Task: estimate the DFT (PBEsol) result for Pr2CuO4 (I4/mmm) (+1.2% shear strain between [100] and [001]).
Answer: density of electronic states g(E) within roughly 0.2 eV on either side of the Fermi level 1.935 states/eV per atom, spin polarization near the Fermi level 96.32 %, largest single-site spin moment (m$_{max}$) 1.687 μB, strain energy per atom 0.235 meV per atom and shear stress component 0.473 GPa
In the lab, unstrained Pr2CuO4 (I4/mmm) shows an ordered moment of 0.4 μB (for Cu, neutron scattering).

Task: estimate the DFT (PBE) result for CuSbF$_{4}$ (No. 65) (pressure: 12 GPa) (remark: doubtful).
Answer: density of electronic states g(E) within roughly 0.2 eV on either side of the Fermi level 0.473 states/eV per atom

Q: What does DFT (PBEsol) give for ZnAl$_{2}$GeO$_{6}$ (No. 87)?
A: The ΔE$_{f}$ is -1.64 eV atom⁻¹.

Task: estimate the DFT (PBEsol) result for tetragonal KSbF$_{6}$ (No. 132).
Answer: CBM effective mass 0.94 m0

Task: estimate the PBEsol+SOC result for SrBaZr$_{2}$O$_{6}$ (No. 123) (remark: doubtful: it includes the strain energy of another functional's geometry).
Answer: total-energy difference E − E(ordered Amm2) 1.776 meV per atom

Q: What does DFT (PBEsol) give for PtNi$_{2}$ (No. 71) (-3% uniaxial deformation along [100], cell otherwise fixed)?
A: The net magnetization is 0.55 μB per atom.

Q: What does HSE06@PBE give for an isolated sheet of Sn$_{3}$ZnO$_{4}$ (+3% in-plane biaxial strain)?
A: The calculated smallest direct gap is 3.566 eV.

Q: What does DFT (PBE) give for ZrPbSi$_{2}$O$_{8}$ (No. 47) (pressure: 7.5 GPa)?
A: The distance from Pb to its farthest first-shell neighbor is 2.121 Å and the change in cell volume is -3.754 %.

Task: estimate the PBE+D3(BJ) result for W3SnSSe7 (P3m1) (-2.4% biaxial strain in the (0001) plane).
Answer: ε$_{zz}$ (z normal to the (0001) plane) 3.249 %

Task: estimate the HSE06 hybrid DFT result for cristobalite-like GeSe$_{2}$ (No. 122) (-0.8% uniaxial deformation along [100]).
Answer: calculated smallest direct gap 2.483 eV
Measurements on unstrained GeSe2 (P21/c) find a band gap of 2.5 eV (crystalline).

Q: What does B3LYP give for InScO$_{3}$ (No. 194)?
A: The calculated band gap E$_{g}$ is 4.50 eV.

Task: estimate the RPBE result for Ti3VO8 (P-4m2) (at 7.5 GPa).
Answer: density of electronic states g(E) within roughly 0.4 eV on either side of the Fermi level 0.229 states/eV per atom, spin polarization near the Fermi level 90.12 % and largest single-site spin moment (m$_{max}$) 0.939 μB

Task: estimate the DFT (PBE) result for Ba2BiTaO6 (R-3) (-3% biaxial strain in the (0001) plane, other dimensions held).
Answer: CBM effective mass 0.50 m0

Task: estimate the r2SCAN meta-GGA result for Ga$_{2}$Al$_{2}$PSb$_{3}$ (No. 6) ((001) biaxial strain, ε = +2.25%).
Answer: strain energy per atom 10.14 meV per atom and mean in-plane normal stress in the tension-positive convention 2.666 GPa

Task: estimate the r2SCAN+D3(BJ) result for LiCu3O2 (R-3m) (remark: doubtful: it includes the strain energy of another functional's geometry).
Answer: ΔE$_{f}$ -0.77 eV atom⁻¹

Q: What does DFT (PBE) give for YZnIn (No. 74)?
A: The ΔE$_{f}$ is -0.37 eV atom⁻¹.

Q: What does DFT (PBE) give for Zr$_{3}$CN (No. 161) ((0001) biaxial strain, ε$_{∥}$ = +3.6%, ε$_{⊥}$ = 0)?
A: The mean nearest-neighbour distance is 2.339 Å, the shortest Zr–neighbor distance in the first coordination shell is 2.332 Å and the distance from Zr to its farthest first-shell neighbor is 2.390 Å.

Q: What does r2SCAN+D3(BJ) give for Li$_{6}$In$_{5}$Sn (No. 156)?
A: The density of electronic states g(E) within roughly 0.4 eV on either side of the Fermi level is 0.297 states/eV per atom.

Q: What does r2SCAN meta-GGA give for ZrSi$_{2}$ (No. 63) ((001) biaxial strain, ε = +0.5%)?
A: The density of electronic states g(E) within roughly 0.2 eV on either side of the Fermi level is 0.206 states/eV per atom.

Q: What does DFT (PBEsol) give for SiO$_{2}$ (No. 180) ((10-10) biaxial strain, ε$_{∥}$ = +2%, ε$_{⊥}$ = 0)?
A: The CBM effective mass is 0.51 m0.
In experiments on SiO2 (amorphous), the electron mass is 0.5 m_e (film, tunnelling effective mass, thermally grown thin oxide, Fowler-Nordheim tunnelling).

Task: estimate the SevenNet-l3i5 (machine-learned potential) result for GaB$_{5}$N$_{4}$As$_{2}$ (No. 38) (remark: doubtful: it includes the strain energy of another functional's geometry).
Answer: ΔE$_{f}$ -0.11 eV atom⁻¹

Task: estimate the DFT (PBEsol) result for GePbCSn (R3m).
Answer: calculated density 7.710 g/cc, mean nearest-neighbour distance 2.353 Å, cell parameter a 3.461 Å, unit-cell edge length c 25.57 Å and average distance from the Pb site to the atoms in its nearest-neighbour shell 2.377 Å

Q: What does MACE-MPA-0 (machine-learned potential) give for Zr$_{3}$GeSn$_{2}$ (No. 8)?
A: The lowest optical-branch frequency at the BZ center (negative for an imaginary mode) is 51.18 1/cm.

Task: estimate the PET-MAD-S 1.6 (machine-learned potential) result for Pt$_{6}$Au$_{5}$Zn (No. 187) ((10-10) biaxial strain, ε = +1.6%).
Answer: strain energy per atom 5.755 meV per atom and mean in-plane normal stress in the tension-positive convention 3.582 GPa

Task: estimate the PET-OMat-S (machine-learned potential) result for Ga$_{3}$Al$_{2}$P$_{2}$Sb$_{3}$ (No. 8).
Answer: average volume per atom 26.0 A^3/atom

Task: estimate the DFT-LDA result for In$_{4}$PAs$_{2}$Sb (No. 25) ((001) biaxial strain, ε$_{∥}$ = +2.4%, ε$_{⊥}$ = 0).
Answer: strain energy per atom 12.30 meV per atom and mean in-plane normal stress in the tension-positive convention 2.745 GPa

Task: estimate the DFT (PBEsol) result for Ga$_{3}$In$_{2}$Sb$_{5}$ (No. 160).
Answer: calculated density 5.619 g/cc, mean nearest-neighbour distance 2.691 Å, cell parameter a 4.438 Å, unit-cell edge length c 54.44 Å and average In-site bond length (4 nearest neighbors) 2.780 Å

Task: estimate the GFN1-xTB (tight binding) result for AlB$_{3}$N$_{3}$P (No. 44) (pressure: 4.5 GPa).
Answer: m$_{h}$* (harmonic average over directions) 1.011 m0

Task: estimate the PET-MAD-S 1.6 (machine-learned potential) result for In$_{3}$BAs$_{4}$ (No. 8).
Answer: average volume per atom 24.1 A^3/atom

Task: estimate the DFT (PBE) result for Li$_{2}$TaNbO$_{6}$ (No. 83) (pressure: 10 GPa).
Answer: calculated band gap E$_{g}$ 2.14 eV

Task: estimate the r2SCAN meta-GGA result for HfNbTi$_{2}$O$_{8}$ (No. 47) ((001) biaxial strain, ε = -2.4%).
Answer: average volume per atom 10.9 A^3/atom

Q: What does DFT (PBE) give for SnSiSe$_{4}$ (No. 5) ((010) biaxial strain, ε$_{∥}$ = -4.5%, ε$_{⊥}$ = 0)?
A: The strain energy per atom is 14.82 meV per atom and the mean in-plane normal stress in the tension-positive convention is -1.722 GPa.